First-principles data

Formula  Space group  System  Functional  Remark  Result
(112̄0)-oriented rhombohedral Co₃NiCu₃ surface  R3m, no. 160  t_film = 4.9 Å  DFT (r2SCAN)  doubtful  spin polarisation near the Fermi level -60.81 %
tetragonal IrRh₂Ni₅  I4/mmm, no. 139  substitutional indium impurity at the iridium site (In_Ir), 1 out of 4  DFT-PBEsol  doubtful  net spin moment of the cell 12.78 μB
triclinic Ni₈PdAuSn₂  P1̄, no. 2  -  PET-OMat-S (machine-learned potential)  -  transverse speed of sound in a polycrystal 2.222 km/s; elastic Debye temperature 314.9 K
(112̄0)-oriented hexagonal TaMoN₂ surface  P6̄m2, no. 187  t_film = 4.3 Å  DFT (r2SCAN)  -  computed band gap 0.00 eV
Y2NbVSe8  I-4  -  DFT (r2SCAN)  -  volume 25.8 Å³ per atom
CaLaZnIn  -  (110) film, about 8 Å thick, with Sr for the outermost Ca  DFT-PBEsol  -  mean distance to the nearest neighbour 3.164 Å; height between the outermost atoms 6.058 Å; distance from a replaced site to the nearest atom of the rest of the film 3.388 Å
(1 1 0)-oriented cubic Sc₂IrAg surface  Fm3̄m, no. 225  t_film = 9.3 Å  DFT (r2SCAN)  -  work function 3.78 eV
(1 0 0)-oriented tetragonal SrZn₂Ge₂ surface  P4/nmm, no. 129  t_film = 4.3 Å  hybrid DFT (HSE06)  doubtful  density of states within about 0.2 eV of the Fermi level 0.468 states/eV per atom
(1 1 0)-oriented MnCu₂Al Heusler alloy surface  Fm3̄m, no. 225  t_film = 4.1 Å  hybrid DFT (HSE06)  -  net moment 1.17 μB per atom
rhombohedral In₅Ga₂As₇  R3m, no. 160  -  PET-OMat-S (machine-learned potential)  -  elastic constant C44 24.32 GPa; Poisson's ratio (Hill average) 0.274; Vickers hardness (empirical estimate) 4.115 GPa
(0 0 1)-oriented tetragonal MgYGe surface  I4/mmm, no. 139  t_film = 15.1 Å  DFT-PBEsol  -  work function 3.04 eV
orthorhombic AgRh₃Ni₅  Fmm2, no. 42  -  MS-B86bl  doubtful: it includes the strain energy of another functional's geometry  energy of formation 0.14 eV per atom
(1 0 0)-oriented monoclinic FeSbSe surface  P2₁/c, no. 14  t_film = 11.3 Å  DFT (LDA)  -  work function 4.78 eV
(1 0 0)-oriented tetragonal Nb₃Ru₄Cu surface  I4/mmm, no. 139  t_film = 8.8 Å  HISS  -  computed band gap 0.00 eV
GaAl3PAs3  P3m1  -  HISS  -  computed widest gap near the Fermi level 2.351 eV; computed gap between filled and empty levels 2.351 eV
rhombohedral In₆Se₃S₅  R3m, no. 160  substitutional lead impurity at the indium site (Pb_In) (next to 4 S), 1 out of 12  r²SCAN+SOC  -  density of states within about 0.4 eV of the Fermi level 0.281 states/eV per atom